With r2SCAN+rVV10, we obtain for cubic RhNbGe (F-43m, cubic) a net moment of 0.00 μB per atom.
Calculations on cubic PdTl2Se2 (Pm-3m, cubic) with HSE06 hybrid DFT yield an energy of formation of -0.37 eV per atom.
When BaSiO3 (P212121) is measured, the formation enthalpy is -388.7 kcal/mol (298 K). Calculations on BaSiO3 (P212121) with r2SCAN meta-GGA yield an energy of formation of -3.23 eV per atom.
As measured, PdO (P42/mmc) has a formation enthalpy of -27.6 kcal/mol (298 K). Calculations on tetragonal PdO (P42/mmc) with HSE06 hybrid DFT yield an energy of formation of -0.55 eV per atom.
Calculations on Be2Al2O5 (C2221) with r2SCAN meta-GGA yield a net moment of 0.00 μB per atom.
Calculations on trigonal WTiScC3 (P3m1, trigonal) with r2SCAN meta-GGA yield an energy of formation of -0.59 eV per atom.
With r2SCAN meta-GGA, we obtain for Mg2PbN (P63/mmc) an energy above competing phases of 52 meV/atom and a states at Fermi level of 0.31 per eV per atom.
With r2SCAN meta-GGA, we obtain for monoclinic LaLuB2O6 (P2_1/m, monoclinic) a computed least direct gap of 4.38 eV.